| Compound | Case | Functional | Remark | Result |
|---|---|---|---|---|
| vacancy on an O site with H incorporated, near the interface of Al₂O₃ on GaAs(001) with As termination | depth 1.8 Å into a-Al₂O₃ above interface 1, the upper GaAs(001) face with As termination | HSE | one site in one model; this method missed its lab check | +1/-1 trap level above the GaAs valence band edge 0.32 eV |
| V_As near the interface of coherently strained Al₀.₂₅Ga₀.₇₅As on GaAs(001) | z = 2.1 Å into Al₀.₂₅Ga₀.₇₅As, with z = 0 at interface 1, site surrounded by 1 Al and 3 Ga nearest neighbours | HISS | one site in one model; a metastable level in HSE06; not converged with the cell's size; the same calculation in HSE06 missed its lab check | 0/-1 trap level above the GaAs valence band edge 0.87 eV; -1/-2 trap level above the GaAs valence band edge 1.42 eV; -2/-3 trap level above the GaAs valence band edge 1.29 eV |
| As at the Ga site near the GaAs(110) interface with HfO₂ on top | GaAs side of interface 2 (lower (110) face, against HfO₂), 1.1 Å deep, coordinated by 3 As + 1 O | HSE | one site in one model; one charge is only metastable; this method missed its lab check | +1/0 trap level above the GaAs valence band edge -0.11 eV; conduction band minimum of GaAs minus the (+1/0) charge transition level 1.36 eV; thermodynamic charge-state transition energy (+1/0) measured from the valence band top of amorphous HfO₂ 3.00 eV; trap depth below the conduction band of amorphous HfO₂, +1/0 transition 2.56 eV |